Computed values

Task: estimate the OFR2 result for Fe1 Mn3 Pt2 (space group P4/mmm).
Answer: magnetic moment 1.88 μB/atom

Q: What does DFT (PBEsol) give for Co2 Fe1 Ge4 (space group C2/m) (+0.8% biaxial strain in the (001) plane)?
A: The magnetic moment is 0.10 μB/atom.

Q: What does HISS give for C4H12Br4FeP (space group F-43m) (at 1.5 GPa)?
A: The magnetic moment is 0.23 μB/atom.

Q: What does hybrid DFT (HSE06) give for C1 Cr1 N2 Ti2 (space group Fmm2) (at 8 GPa)?
A: The magnetic moment is 0.00 μB/atom.

Q: What does mBEEF give for Mn1 Ni4 Pd2 Pt1 (space group P4/mmm)?
A: The magnetic moment is 1.02 μB/atom.

Task: estimate the PBEsol+SOC result for Ge1 Mo1 O4 (space group P-42_1m).
Answer: magnetic moment 0.27 μB/atom

Q: What does TASK give for Al4 Cr3 Fe1 (space group P4/mmm) (remark: not the ground state)?
A: The magnetic moment is 1.50 μB/atom.

Task: estimate the hybrid DFT (HSE06) result for Cr3MnSe8 (space group R-3m) (-4.5% biaxial strain in the (0001) plane, other dimensions held).
Answer: magnetic moment 0.86 μB/atom

Q: What does HSEsol give for Al1 Fe4 Ga1 La4 (space group C2)?
A: The magnetic moment is 0.97 μB/atom.

Task: estimate the MVS result for Fe3Ge (space group Pm-3m).
Answer: magnetic moment 1.95 μB/atom
Measurements on it find a saturation moment per atom of 1.65 μB (cubic L1_2 (ε1), 0 K).

Q: What does DFT (PBEsol) give for Al4 Fe3 (space group C2/m)?
A: The magnetic moment is 0.00 μB/atom.

Task: estimate the mBEEF result for CrHg3 (space group I4/mmm) (remark: not the ground state).
Answer: magnetic moment 0.00 μB/atom